Simulation summary

Calculations on In3AlN2Sb2 (Cmm2) with WC yield a density of states within about 0.2 eV of the Fermi energy of 0.274 states/eV per atom.
With DFT-PBE, we obtain for Ni2Rh (P-3m1, no. 164) a density of states within about 0.2 eV of the Fermi energy of 1.590 states/eV per atom, a ⟨vF⟩ of 2.749 10⁵ m/s, a spin polarization near EF of -49.28 % and a largest atomic spin magnetic moment of 0.765 μ_B.